Simulation summary

| Formula | Symmetry | Case | Method | Result |
|---|---|---|---|---|
| CaPd2B | P6222 | (10-11) surface | r2SCAN | surface energy σ 1.3 J m⁻² |
| Zn4O14Se3 | #82 | - | HSE06 | cell volume per atom 17 Å3/atom |
| Li2Mg8InGaO12 | C2/m | - | r2SCAN+rVV10 | ΔHf -2.7 eV per atom |
| MoV7Ta7PoO40 | #8 | - | r2SCANh | cell volume per atom 16 Å3/atom |